NH-precovered Ru(0001) (7.9 NH per nm²) with adsorbed RuCl4, 1.02 nm² surface supercell; r2SCAN+rVV10//rev-vdW-DF2 (remark: the same calculation in rev-vdW-DF2 missed its lab check on clean surfaces; may be bound too weakly, as this method favours another spin); ΔE$_{ads}$ (negative for stable adsorption) -5.42 eV